DFT-PBE gives tetragonal TiHf$_2$N$_3$ (I4/mmm) (+1.5% [110]/[001] shear strain) a density of states within about 0.2 eV of the Fermi energy of 0.340 states/eV per atom, an E$_{strained}$ − E$_{unstrained}$ of 1.013 meV/atom and a shear component of the stress tensor of 1.905 GPa.
PBE+D3(BJ) predicts that Au2InSnSb2 (R3m) (+0.75% uniaxial strain along [0001]) has a density of states within about 0.2 eV of the Fermi energy of 0.444 states/eV per atom.
PW91 gives tetragonal HfCo$_2$Si$_2$ (I4/mmm) a density of states within about 0.2 eV of the Fermi energy of 0.506 states/eV per atom.
SCAN gives hexagonal In$_2$CdGeO$_6$ (P$\bar{6}$m2) a density of states within about 0.2 eV of the Fermi energy of 0.078 states/eV per atom.
AM05 predicts that CoPt3Si4 (Pm) (+1.5% biaxial strain in the (001) plane, other dimensions held) has a density of states within about 0.2 eV of the Fermi energy of 0.288 states/eV per atom.
DFT-PBEsol gives beta-MnNi (-1.5% [111] uniaxial strain) a density of states within about 0.2 eV of the Fermi energy of 0.786 states/eV per atom, a mean Fermi speed of 3.412 10⁵ m/s, a spin polarization near the Fermi level of -61.69 %, a largest single-site spin moment (m$_{max}$) of 3.318 Bohr magnetons, an E$_{strained}$ − E$_{unstrained}$ of 2.702 meV/atom and a σ (uniaxial, tension positive) of -4.713 GPa.
PBE+U gives hexagonal ZnSnO$_2$ (P$\bar{6}$m2) a density of states within about 0.2 eV of the Fermi energy of 0.193 states/eV per atom and a mean Fermi speed of 5.143 10⁵ m/s.
DFT (LDA) predicts that monoclinic WHfSi$_4$ (C2/m) has a density of states within about 0.2 eV of the Fermi energy of 0.276 states/eV per atom.
DFT-r2SCAN gives tetragonal nickel gallate (NiGa$_2$O$_4$) (I4/mmm) a density of states within about 0.2 eV of the Fermi energy of 0.129 states/eV per atom, a spin polarization near the Fermi level of 63.25 % and a largest single-site spin moment (m$_{max}$) of 1.409 Bohr magnetons.
DFT (LDA) gives tetragonal Al$_4$CuNi$_3$ (P4/mmm) (+3% [001] uniaxial strain) a density of states within about 0.2 eV of the Fermi energy of 0.315 states/eV per atom.
DFT (LDA) gives CdAg (Pm-3m) (on the lattice of MgAg) a density of states within about 0.2 eV of the Fermi energy of 0.238 states/eV per atom, a mean Fermi speed of 14.89 10⁵ m/s, a Voigt–Reuss–Hill shear modulus of 25.13 GPa, an isotropic Young's modulus in the Voigt–Reuss–Hill (VRH) scheme of 70.92 GPa, an elastic constant C$_{11}$ of 135.9 GPa and an elastic constant C$_{12}$ of 131.0 GPa.
DFT (LDA) predicts that hexagonal tungsten phosphide (WP) (P$\bar{6}$m2) (at the lattice parameters of NbP) has a density of states within about 0.2 eV of the Fermi energy of 0.419 states/eV per atom and a mean Fermi speed of 6.355 10⁵ m/s.
DFT (LDA) gives hcp Mg (P63/mmc) a density of states within about 0.2 eV of the Fermi energy of 0.411 states/eV per atom.
DFT-PBEsol predicts that hexagonal AgAu (P6$_3$/mmc) (at the lattice parameters of AuSn) has a density of states within about 0.2 eV of the Fermi energy of 0.305 states/eV per atom and a mean Fermi speed of 8.335 10⁵ m/s.
DFT (LDA) predicts that orthorhombic SnMnCu$_2$ (Cmcm) (-2.25% biaxial strain parallel to (100), zero out-of-plane strain) has a density of states within about 0.2 eV of the Fermi energy of 0.477 states/eV per atom, a spin polarization near the Fermi level of -25.39 % and a largest single-site spin moment (m$_{max}$) of 3.719 Bohr magnetons. As measured, unstrained SnMnCu2 (Heusler, Fm-3m) has an ordered moment of 4.1 μB (for Mn).
DFT-r2SCAN predicts that monoclinic NbTa$_2$CN$_2$ (Pm) (+0.75% [010] uniaxial strain) has a density of states within about 0.2 eV of the Fermi energy of 0.210 states/eV per atom, an E$_{strained}$ − E$_{unstrained}$ of 1.240 meV/atom and a σ (uniaxial, tension positive) of 4.579 GPa.
DFT-r2SCAN predicts that monoclinic Bi$_2$Sn$_2$Ni$_3$ (Cm) (-2% [100] uniaxial strain) has a density of states within about 0.2 eV of the Fermi energy of 0.471 states/eV per atom.
DFT-PBE gives tetragonal Ta$_3$Si$_5$ (P4/mmm) (at the lattice parameters of Ta$_3$Ge$_5$) a density of states within about 0.2 eV of the Fermi energy of 0.791 states/eV per atom.
DFT-PBEsol predicts that WRu2 (Fd-3m) has a density of states within about 0.2 eV of the Fermi energy of 1.306 states/eV per atom.
DFT-PBE gives rhombohedral InBSb$_2$ (R3m) a density of states within about 0.2 eV of the Fermi energy of 0.210 states/eV per atom and a mean Fermi speed of 4.478 10⁵ m/s.
DFT (LDA) gives monoclinic SnCuBi$_2$ (Pm) (at the lattice parameters of In$_2$CuSn) a density of states within about 0.2 eV of the Fermi energy of 0.514 states/eV per atom.
DFT (LDA) gives TiTaCN (R3m) (at 6 GPa) a density of states within about 0.2 eV of the Fermi energy of 0.314 states/eV per atom and a mean Fermi speed of 7.088 10⁵ m/s.
DFT (LDA) predicts that hexagonal WTaSe$_4$ (P$\bar{6}$m2) ((0001)-plane biaxial strain: +3%) has a density of states within about 0.2 eV of the Fermi energy of 0.450 states/eV per atom.
DFT-PBE gives cubic PbLi$_3$ (Fm$\bar{3}$m) a density of states within about 0.2 eV of the Fermi energy of 0.314 states/eV per atom, a mean Fermi speed of 8.695 10⁵ m/s, a Voigt–Reuss–Hill shear modulus of 17.25 GPa, an isotropic Young's modulus in the Voigt–Reuss–Hill (VRH) scheme of 42.03 GPa, an elastic constant C$_{11}$ of 34.02 GPa and an elastic constant C$_{12}$ of 20.23 GPa.
DFT-PBEsol predicts that orthorhombic ReW (Cmmm) ((100)-plane biaxial strain: -2%) has a density of states within about 0.2 eV of the Fermi energy of 0.816 states/eV per atom, a mean Fermi speed of 7.210 10⁵ m/s, an E$_{strained}$ − E$_{unstrained}$ of 18.26 meV/atom and a mean biaxial stress (tension positive) of -9.591 GPa.
DFT-PBEsol predicts that orthorhombic ordered Sn$_{1.5}$Ge$_{0.5}$C (Imm2) has a density of states within about 0.2 eV of the Fermi energy of 0.104 states/eV per atom.
LAK predicts that orthorhombic ordered Zr$_{0.5}$Ti$_{0.5}$H (Pmmm) ((010)-plane biaxial strain: -2%) has a density of states within about 0.2 eV of the Fermi energy of 0.456 states/eV per atom and a mean Fermi speed of 3.329 10⁵ m/s.
AM05 gives InGaBiI (P63mc) (remark: doubtful) a density of states within about 0.2 eV of the Fermi energy of 0.086 states/eV per atom.
DFT (LDA) gives Fe2Co2PdNi3 (Pmm2) (+4.5% shear strain between [100] and [010]) a density of states within about 0.2 eV of the Fermi energy of 0.781 states/eV per atom, a spin polarization near the Fermi level of -57.71 % and a largest single-site spin moment (m$_{max}$) of 2.859 Bohr magnetons.
DFT-PBE gives hexagonal RuMoN$_2$ (P6$_3$/mmc) a density of states within about 0.2 eV of the Fermi energy of 0.769 states/eV per atom.
DFT-r2SCAN gives TiWVN3 (Imm2) a density of states within about 0.2 eV of the Fermi energy of 0.579 states/eV per atom.
DFT-r2SCAN gives Cs2LiInI6 (P4/mmm) (remark: doubtful) a density of states within about 0.2 eV of the Fermi energy of 0.122 states/eV per atom.